First-principles data

Au₄AgSn₃ [Pmm2] by HSE06 → lowest optical phonon at the zone centre (negative if imaginary) 25.49 cm⁻¹
TaNi₂Si₂ [I4/mmm] by MACE-MPA-0 (machine-learned potential) → lowest optical phonon at the zone centre (negative if imaginary) 72.53 cm⁻¹
pyrite-type ZnO₂, (110) plane strained biaxially by +1%, remaining dimensions unchanged by PBEsol → lowest optical phonon at the zone centre (negative if imaginary) 125.5 cm⁻¹, mean electronic relative permittivity 4.253, long-wavelength refractive index (mean over directions) 2.062
NaLa₂C₃O₉F [P6̄m2] by SevenNet-l3i5 (machine-learned potential) → lowest optical phonon at the zone centre (negative if imaginary) 69.91 cm⁻¹